DFT results

compound & space group & system & method & remark & work function Φ [eV] \\
\hline
NbIr4Al5 & P4/mmm, no. 123 & (110) surface plane, film thickness 6.3 Å & HSE06 & - & 4.85 \\
Fe6PtPdNi2 & P4mm, no. 99 & (110) surface plane, film thickness 3.7 Å & r²SCAN & - & 4.63 \\
Mg2Y2Cu & Ibam, no. 72 & (100) surface plane, film thickness 12.7 Å & HSE06 & - & 2.83 \\
Ba2TaS2Se2 & I4/mmm, no. 139 & (100) surface plane, film thickness 7.2 Å & PBEsol & - & 3.25 \\
Li & - & thin (0001)-oriented layer, roughly 15 Å in thickness, outermost Li sites occupied by Ag & HSE12 & doubtful & 3.79 \\
Au2AgZn4 & R-3m, no. 166 & (0001) surface plane, film thickness 20.7 Å & HSE12s & - & 4.05 \\
Co3PtNi2 & I41/amd, no. 141 & (001) surface plane, film thickness 10.5 Å & SOGGA & - & 4.74 \\
Ti3Ru2 & P4/mmm, no. 123 & (101) surface plane, film thickness 6.0 Å & HSE06 & - & 3.72 \\
Pd3CuZn & Cmcm, no. 63 & (001) surface plane, film thickness 8.1 Å & TM & - & 4.92 \\
TaAs2 & I4/mmm, no. 139 & (110) surface plane, film thickness 9.6 Å & HSE06 & doubtful & 4.23 \\
NpS2 & P4/nmm & (001) surface, 14.9 Å film & LDA & - & 4.69 \\
TiSn2 & Fddd, no. 70 & (010) surface plane, film thickness 7.3 Å & GAM & - & 3.86 \\